Computed values

thermal ALD of CoSi with Co(iPr-dad)2 precursor followed by Si3H8 co-reactant on CoSi(100) (Co/Si termination), doses: 10 Pa for 2 s then 100 Pa for 10 s, with 5 s purges, iPr-dad: 1,4-diisopropyl-1,4-diazabutadiene
functional: a mean-field microkinetic model on rev-vdW-DF2 (worse than guessing on published processes)
remark: this model missed its lab check; growth from the precursor alone may be false; the model has no sink for the precursor's carbon, so any that stays limits growth; no growth of CoSi, with solid SiC favoured; that may be false, as this functional puts deposition too far uphill
net Co loading per cycle at T = 200 °C: 0.00 atoms/nm²
net Si loading per cycle at T = 200 °C: 0.00 atoms/nm²
net Co loading per cycle at T = 300 °C: 0.0086 atoms/nm²
net Si loading per cycle at T = 300 °C: 0.017 atoms/nm²

thermal ALD of Co on Co(0001) from Co(CO)3(NO), then NH3, doses: 10 Pa for 2 s then 100 Pa for 10 s, with 5 s purges
functional: a mean-field microkinetic model on rev-vdW-DF2 (worse than guessing on published processes)
remark: this model missed its lab check; may miss an oxide, with no Hubbard U; the model has no sink for the precursor's carbon, so any that stays limits growth; self-limited growth, with solid CoN (which is unstable to its elements at 300 °C, and so stands for an impure film) favoured
net Co loading per cycle at T = 200 °C: 0.32 atoms/nm²

thermal ALD recipe for CoSi2 that doses cobalt 2,4-pentanedionate (Co(acac)3) and then SiH2Cl2 onto the Si-terminated CoSi2(111) substrate, doses: 10 Pa for 2 s then 100 Pa for 10 s, with 5 s purges, acac: acetylacetonate
functional: a mean-field microkinetic model on RPBE//rev-vdW-DF2 (worse than guessing on published processes)
remark: this model missed its lab check; growth from the precursor alone may be false; the model has no sink for the precursor's carbon, so any that stays limits growth; saturation is unsure, as dense layers rebuild the surface; no growth of CoSi2; that may be false, as this functional puts deposition too far uphill
net Co loading per cycle at T = 100 °C: 0.00 atoms/nm²
net Si loading per cycle at T = 100 °C: 0.00 atoms/nm²
net Co loading per cycle at T = 200 °C: 0.00 atoms/nm²
net Si loading per cycle at T = 200 °C: 0.00 atoms/nm²
net Co loading per cycle at T = 300 °C: 0.00 atoms/nm²
net Si loading per cycle at T = 300 °C: 0.00 atoms/nm²